With r²SCAN on r²SCAN+rVV10 geometries, we obtain for a free-standing (111) film of 5 cation layers cut from cubic (Fm-3m) HfO2 (at +1.5% biaxial strain, bare, held to its symmetry) (remark: not checked against measurements) a bulk energy change from the unstrained monoclinic (P21/c) phase to the parent crystal at the slab's strain of 244.0 meV per cation.
With PBEsol on r²SCAN+rVV10 geometries, we obtain for a substrate-free ZrO2 film 5 cation layers thick, cut parallel to the (101) plane of the tetragonal P42/nmc crystal (hkl for a 3.6 × 3.6 × 5.2 Å cell, ε_biax = +1.5%, bare) (remark: not checked against measurements) a bulk energy change from the unstrained monoclinic (P21/c) phase to the parent crystal at the slab's strain of 92.6 meV per cation.